Computed values

Calculations on monoclinic Rb₅H₃Cl₂ (C2/m) with r2SCAN with spin–orbit coupling yield a r2SCAN gap with the coupling of 3.56 eV.
With r2SCAN meta-GGA, we obtain for triclinic KHgF₆ (P1̄) a distance to the next valence band of its spin of 0.46 eV.
Calculations on rhombohedral YMgAg₄Al₂ (R3̄m) with r2SCAN meta-GGA yield a mean interband ε2 from 800 to 2500 nm of 30.
With r2SCAN+rVV10, we obtain for C16H34Cu2N8O2PtS4 (P-1) an electrons per atom (filled shells, Pt 5d) of 8.8, a band centre from the valence band top (filled shells, Pt 5d) of -2.60 eV, an electrons per atom (filled shells, C 2p) of 2.8, a band centre from the valence band top (filled shells, C 2p) of -5.73 eV, an electrons per atom (filled shells, O 2p) of 5.1 and a band centre from the valence band top (filled shells, O 2p) of -3.73 eV.
Calculations on IrB (P4/nmm) with r2SCAN meta-GGA yield an interband ε2 (0.5 eV) of 9.1, an interband ε2 (0.75 eV) of 14, an interband ε2 (1 eV) of 30, an interband ε2 (1.25 eV) of 36, an interband ε2 (1.5 eV) of 40 and an interband ε2 (2 eV) of 23.
Calculations on monoclinic RbMnF₄ (P2₁/c) with r2SCAN+U yield a net magnetic moment of 0.67 μB/atom.
With r2SCAN meta-GGA, we obtain for Ba3Ga2Si4 (C2/m) a reflectance (450 nm) of 37 %, a reflectance (550 nm) of 34 %, a reflectance (633 nm) of 30 % and a reflectance (650 nm) of 31 %.
Calculations on triclinic CuP₄O₁₁ (copper ultraphosphate) (P1̄) with r2SCAN+U yield a net magnetic moment of 0.06 μB/atom.